Computed values

- BiScSb2Se2Te4, sheet: PET-OMAD-S (machine-learned potential) energy of mixing from BiSb3Se2Te4 and BiSc3Se2Te4 as such sheets -3.042 meV/atom